Simulation summary

Crystal; Symmetry; System; Functional; Remark; Result
bare buckled-dimer Ge(100)-p(2×2) surface; -; "band of the skeletal bend at N bonded to two C, Ge and Hf (mixed with the skeletal bend at Ge bonded to three Ge and N; skeletal bend at CH2 bonded to C and N; the 3rd highest in wavenumber of 3 such; one mode per cell) at the reacting site after the step Hf(NEtMe)4 → Hf(NEtMe)3* + NEtMe*, 1.3 nm² cell"; r2SCAN+rVV10; the product may have lower forms; "ν̃_harm 399 cm⁻¹; harmonic frequency with H replaced by D 351 cm⁻¹"
bare surface of noncrystalline InGaZnO4; -; "etch step *GaF + HF(g) → *GaF-F + H (on 1 O), where F is shared with In (HF splitting its H-F bond; once the site has reacted with 1 HF), at a site with one Ga that starts bonded to O at 1.87, O at 1.89, O at 1.90, O at 1.94 and F at 2.20 Å, 1.16 nm² cell"; rev-vdW-DF2//r2SCAN+rVV10; "not checked against measurements; a barrierless path may exist; a higher saddle may lie on the way; one patch of a glass that a learned potential made; the product is barely a minimum; the reference surface relaxed to a lower form; the saddle covers only a later part of the step; the saddle covers only part of the step"; E_a,rev -0.01 eV
a-ZrO2; -; one triplet O2 molecule; transition-state theory on r2SCAN on r2SCAN+rVV10 geometries; "not checked against measurements; a learned potential made the glass; the search can miss sites where the gas takes an electron or reacts; for the intact gas, which may also react with the glass; uncertain by an order of magnitude or more; a real film may be far more permeable; in some cells the gas reacts beyond the saddle, or a lower path may be missing, or the gas is partly an ion, which semilocal DFT favours, or some of the gas's spin passes to the glass, or a structure isn't fully relaxed, or the top is approximate, as no saddle converged, or one of the path's saddles is unconfirmed, so the barrier may be too low"; "log10 P (P in mol m⁻¹ s⁻¹ Pa⁻¹, dilute gas, 25 °C, median of 5 cells) -90.6; log10 P (P in mol m⁻¹ s⁻¹ Pa⁻¹, dilute gas, 200 °C, median of 5 cells) -63.1; log10 P (P in mol m⁻¹ s⁻¹ Pa⁻¹, dilute gas, 400 °C, median of 5 cells) -49.1"
cubic BN; -; Y on the B site (YB), neutral; r2SCAN + T-matrix; not checked against measurements; first (lowest) phonon-scattering resonance frequency, from phase shifts, whether sharp or broad 4.5 THz
HfZrO4; Pc; complex formed by W on the Hf site and a Hf vacancy defect (WHf–VHf), polar orthorhombic phase, Hf and Zr in alternate (001) planes, charge -3, spin 1/2, about C1 symmetry, nucleus: O with 1 W at 2.02 Å, 2 Zr at 2.15 to 2.26 Å and 1 Hf at 2.37 Å, 2.02 Å from the atom with the most spin; hybrid DFT (HSE06); -; "¹⁷O A_iso 1.67 MHz; ¹⁷O anisotropic hfi parameter (A∥ − a)/2 -4.11 MHz; e²qQ/h for ¹⁷O -2.76 MHz; asymmetry parameter η 0.65; spin density integrated over the atom's Voronoi cell 0.029 electrons; p-orbital spin population in the atom's PAW sphere 0.004 electrons"
Y/Cl co-substituted polar orthorhombic ZrO2, Y at 3.12% of the cation sublattice and Cl at 1.56% of the anion sublattice; -; stress-free, one quasi-random Zr31YO63Cl cell, single domain, axis 1 the long one and 3 along the polarization as counted from fluorite; DFT (LDA); not checked against measurements; "elastic modulus C11 390 GPa; elastic modulus C22 376 GPa; elastic modulus C33 356 GPa; elastic modulus C23 127 GPa; elastic modulus C13 121 GPa; elastic modulus C12 162 GPa"
chlorinated α-Al2O3(0001) with surface densities of 5.1 nm⁻² terminal Cl and 5.1 nm⁻² bridging OH; -; reaction O-H* + SiH3(NiPr2) → O-SiH3* + HNiPr2 (first ligand exchange), 1.37 nm² cell; HSE06-D3(BJ)//r2SCAN+rVV10; not checked against measurements; "E_ads before reaction (negative = bound) -0.41 eV; energy of the separated products relative to the separated reactants 0.32 eV; reaction energy from separated reactants to separated products, best site found 0.05 eV"
[Hf(C2H4NO2)2(OH)3]- in aqueous media; -; "pentagonal bipyramidal, singlet, ligand bound by 2 amine N and 2 carboxyl O; ligand, in any protonation state: glycinate"; ωB97M-V/SMD//B3LYP-D4 with no outer waters; -; "highest occupied molecular orbital (HOMO) energy -10.052 eV; ε_LUMO (orbital may be diffuse) 0.811 eV; continuum solvation energy -328.3 kJ mol⁻¹; magnitude of the dipole moment with the center of mass as origin 6.17 D"
amorphous In-Ga-Zn oxide (In:Ga:Zn = 1:3:6); -; O atom (bonded to 5 Zn at 1.87 to 2.22 Å), defect-free, quenched sample 7; LAK on r2SCAN geometries; "such values missed their lab check; a learned potential made the glass"; ¹⁷O quadrupolar coupling constant C_Q 3.36 MHz
step SiH3CH3* → CH3* + SiH3* on the (131) surface of C54-TiSi2 (a < b < c) with Si/Ti termination; -; -; harmonic transition-state theory on r2SCAN+rVV10//rev-vdW-DF2; "the same calculation in rev-vdW-DF2 missed its lab check on barriers; a lower path, on which other bonds change too, may exist"; "log10(k_f/s⁻¹) at 200 °C 0.0; log10(k_f/s⁻¹) at 300 °C 2.1; log10(k_f/s⁻¹) at 400 °C 3.5; log₁₀(k_−1/s⁻¹), reverse step, per site with θ = 1 for each reacting adsorbate, T = 300 °C -1.8; common logarithm of the reaction probability per molecule striking the surface from the gas at 300 °C -3.7"
bare Ag(111) substrate; -; ordered monolayer of the phosphonic acid C12H27O3P (R-PO(OH)2 → RPO3* + H2, R = dodecyl), 4.63 molecules per nm², 1 per cell; r2SCAN+rVV10 on rev-vdW-DF2 geometries; not checked against measurements; "reaction energy per molecule relative to the uncoated surface and gas-phase molecules (negative = favorable) -0.89 eV; bare-substrate work function 4.53 eV"
gas-phase conversion of Ti(CH3O)3I to Ti(CH3O)4 via protonolysis by CH3OH with release of HI; -; -; collision-limit rate theory on CCSD(T)//ωB97X-D3(BJ); "the same calculation in ωB97M-V missed its lab check on rates; no saddle was found, and the real rate may be far lower; a second search found a slower path, over a saddle"; "log10 of an upper limit on the rate constant (cm³ molecule⁻¹ s⁻¹) at 100 °C in the high-pressure limit -14.3; log10 of an upper limit on the rate constant (cm³ molecule⁻¹ s⁻¹) at 200 °C in the high-pressure limit -13.4; log10 of an upper limit on the rate constant (cm³ molecule⁻¹ s⁻¹) at 300 °C in the high-pressure limit -12.9; log10 of an upper limit on the rate constant (cm³ molecule⁻¹ s⁻¹) at 400 °C in the high-pressure limit -12.5"
the product complex of the gas-phase protolysis Sc(Me-amd)3 + H2O2 → Sc(Me-amd)2(OOH) + HMe-amd; -; "singlet; HMe-amd: N,N'-dimethylacetamidine, Me-amd: N,N'-dimethylacetamidinate"; ωB97X-D3(BJ); -; "Sc–N separation for the bond that undergoes scission in the reaction 2.27 Å; Mayer bond order of the Sc–N bond broken in the reaction 0.39; H–O separation for the bond that undergoes scission in the reaction 1.77 Å; Mayer bond order of the H–O bond broken in the reaction 0.11; separation of the scandium and oxygen atoms between which the reaction forms a bond 2.05 Å; bond order (Mayer) of the Sc–O bond formed on going from reactants to products 1.02"
adsorbate-free Ru(0001); -; "band of the symmetric stretch of H bonded to B and Ru (the higher in wavenumber of 2 such; one mode per cell) at the reacting site after the step BH3 → BH2* + H*, 1.0 nm² cell"; rev-vdW-DF2; "such values missed their lab check in r2SCAN+rVV10; the product may have lower forms"; ν̃_harm 1896 cm⁻¹
Zr; P63/mmc; dissolved Sb; DFT (r2SCAN); this method missed its lab check on differences between solutes; equilibrium activation energy for diffusion by the vacancy mechanism, relative to its most stable site 3.10 eV
amorphous In-Ga oxide (In:Ga = 1:5); -; "O atom (bonded to 1 In and 2 Ga; 3.03 Å from the defect) at interstitial H (charge +1; as a hydroxyl; nearest metals Ga at 2.5 Å, Ga at 2.6 Å, In at 2.8 Å, Ga at 2.8 Å and In at 2.9 Å)"; DFT (r2SCAN); "not checked against measurements; a learned potential made the glass; without the cell's charged background, about 0.2 eV higher per unit of positive charge; with the core hole its sign may differ"; "O 1s XPS binding energy shift (initial-state approximation) referenced to the mean of all O sites in the defect-free film 0.29 eV; initial-state contribution to the O 1s binding energy shift, referenced to the same atom with no defect present 0.16 eV"
a-InZnO (In:Zn = 1:5); -; "Zn atom (bonded to 4 O; 3.79 Å from the defect) at interstitial H (charge -1; as a hydroxyl; nearest metals Zn at 2.0 Å, Zn at 2.3 Å, Zn at 2.5 Å, Zn at 2.5 Å and Zn at 2.8 Å)"; DFT (r2SCAN); "not checked against measurements; a learned potential made the glass; it may ionize in a larger cell; metals trap two of the electrons, and in HSE06 such forms are almost never as stable as charge +1; without the cell's charged background, about 0.2 eV higher per unit of positive charge; with the core hole its sign may differ"; "Zn 1s XPS binding energy shift (initial-state approximation) referenced to the mean of all Zn sites in the defect-free film 0.22 eV; initial-state contribution to the Zn 1s binding energy shift, referenced to the same atom with no defect present 0.12 eV"
4H-SiC; -; complex formed by a native C interstitial and interstitial O (C(i)–O(i)), 4H polytype, charge -2, on the C site with 4 Si at 1.88 to 1.90 Å; DFT (r2SCAN); such values missed their lab check; "C 1s E_B(defective) − E_B(pristine) in the initial-state picture for an atom 0.7 Å from the defect centre -0.21 eV; C 1s E_B(defective) − E_B(pristine) in the initial-state picture for an atom 1.7 Å from the defect centre -1.80 eV; C 1s E_B(defective) − E_B(pristine) in the initial-state picture for an atom 2.3 Å from the defect centre -1.28 eV; C 1s E_B(defective) − E_B(pristine) in the initial-state picture for an atom 2.4 Å from the defect centre -1.28 eV; C 1s E_B(defective) − E_B(pristine) in the initial-state picture for an atom 2.6 Å from the defect centre -1.23 eV; C 1s E_B(defective) − E_B(pristine) in the initial-state picture for an atom 2.8 Å from the defect centre -1.30 eV"
HfC; Fm-3m; dissolved Ni, rich limits set by the pure elements or spontaneous vacancies, ignoring other compounds; RPBE on r2SCAN geometries; not checked against measurements; "Q_int (equilibrium, Hf-rich, from the most stable site) 3.90 eV; Q_int (equilibrium, C-rich, from the most stable site) 2.78 eV"
oxygen interstitial near the heterointerface of an amorphous Al2O3 film on amorphous InGa3Zn2O8; -; 0.2 Å into the amorphous InGa3Zn2O8 from interface 1, bonded to 1 O at charge +2, bonded to 2 Ga + 2 Zn at charge -2; TASK; "one site in one model; includes a wider rearrangement of the stack; the defect moves or rebonds away from this site; the same calculation in HSE06 missed its lab check"; (+1/0) charge transition level above the VBM of amorphous InGa3Zn2O8 1.04 eV
clean β-Ga2O3(010) slab; -; Mo atom (bonded to 6 C, and to Ga of the surface) of intact adsorbed Mo(CO)6, coverage 0.73 per nm²; r2SCAN ΔSCF on r2SCAN+rVV10 geometries; "not checked against measurements; the surface is metastable, as it has a lower form; less sure for a transition metal in a compound"; "Mo 3d5/2 BE shift from Mo bonded to 6 C in gaseous hexacarbonylmolybdenum 0.09 eV; initial-state part of the Mo 3d5/2 shift (relative to Mo bonded to 6 C in gaseous hexacarbonylmolybdenum) 1.21 eV; final-state (screening) part of the Mo 3d5/2 shift (relative to Mo bonded to 6 C in gaseous hexacarbonylmolybdenum) -1.12 eV"
Ta; P4_2/mnm; S(i) diffusion, in the fastest direction, along [001], under 1 bar each of H2S and H2, as if the solution stayed dilute and no compound formed; PBEsol + harmonic transition-state theory on rescaled r2SCAN geometries and vibrations; "not checked against measurements; beyond the dilute limit, so only a formal value"; "common logarithm of the permeability coefficient in atoms per metre per second at 100 °C 12.1; common logarithm of the permeability coefficient in atoms per metre per second at 400 °C 15.2; common logarithm of the permeability coefficient in atoms per metre per second at 800 °C 16.8"
TaN; P-62m; Br trapped at a vacancy of N, Br next to 5 Ta and 6 N, including the vacancy's formation, Br taken from HBr with release of H2, removed N referred to the pure element; r2SCAN+rVV10 on rescaled r2SCAN geometries; not checked against measurements; "E_sol (no ZPE) 9.73 eV; solution energy including r2SCAN zero-point energy 9.76 eV"
Mg3CdTe4; P-43m; interstitial Pd (Pd(i)), an ordered alloy; DD-RSH-CAM; "a lower state may be missing; this method missed its lab check on levels"; free-to-bound emission linewidth at 300 K (electron capture in charge state +1) 0.30 eV
wurtzite GaN with In on 16.7% of the cation sites; -; (0001) film at -2% biaxial strain, one quasi-random Ga40In8N48 cell, uniform polarization reversal through the layered hexagonal structure; HSE06 on r2SCAN+rVV10 geometries; not checked against measurements; switching barrier E_b 632.4 meV per formula unit
rupture of the Si–O linkage of Si(OSiH3)(OH)F-OSiH3 (a molecular model of SiO2) in water on attack by HO2⁻ (whose O–O linkage stays intact); -; 3 further explicit waters, etchant at 1 mol/L, associative path; r2SCAN-D4/SMD//B3LYP-D4; "this method missed its lab check; the change with temperature is unreliable"; lg(k/s⁻¹) per bond from Eyring theory at 80 °C and c(etchant) = 1 mol/L 3.6
C; Fd-3m; Pd on C's site, charge -2, spin 1, about C3v symmetry, nucleus: C with 4 C at 1.52 to 1.55 Å, 4.0 Å from the atom with the most spin, mean of 3 alike; PBEsol on HSE06 geometries; -; "carbon-13 contact hyperfine coupling 11.3 MHz; ¹³C anisotropic hyperfine parameter b (A∥ = a + 2b) 0.98 MHz; spin density integrated over the atom's Voronoi cell 0.017 electrons"
RhAl; Pm-3m; La on Rh's site; RPBE on r2SCAN geometries; "not checked against measurements; may not be converged with the cell's size"; dissolution energy of La with elemental bulk La and Rh as reference states 5.72 eV
Ag substituting for Co at the coincidence interface of Si-terminated CoSi2(111) with Ta-terminated WC-type TaN(0001); -; one solute atom per 0.86 nm², matched at 7:12 surface cells, rotated by 10.9°, TaN strained by -2.2% and -2.2%; DFT (PBEsol); "not checked against measurements; an idealized interface, with no sites tried inside the TaN"; E_seg at the most stable segregation site, relative to a substitutional site in bulk CoSi2 (negative if bound) -0.67 eV
α-cristobalite SiO2(101) surface with 4.9 single silanol groups per nm²; -; "I atom (bonded to Ga; accepting an H bond from O; one of 3 alike) of intact adsorbed GaI3, coverage 0.61 per nm²"; PBEsol ΔSCF on r2SCAN+rVV10 geometries; not checked against measurements; E_B(I 3d5/2) − E_B(I 3d5/2, I bonded to Ga in GaI3 gas) -0.90 eV
unpassivated TiN(100) surface; -; reaction WCl5 → WCl4* + Cl* (dissociative adsorption), 1.16 nm² cell; r2SCAN+rVV10; -; difference in zero-point energy between the product and the separated reactants (product minus reactants) 0.03 eV
sixfold-coordinated site on the α-AlF3 (01-12) surface; -; ligand transfer F* + BCl3 → Cl* + BFCl2, which hands Cl to a top Al atom (originally bonded to 6 F), 1.92 nm² cell; r2SCAN+rVV10; not checked against measurements; "E_ads before reaction (negative = bound) -1.08 eV; ΔE (separated reactants → separated products) -0.25 eV; E(adsorbed products) − E(separated reactants) -0.87 eV; desorption energy of the gaseous reaction product 0.61 eV"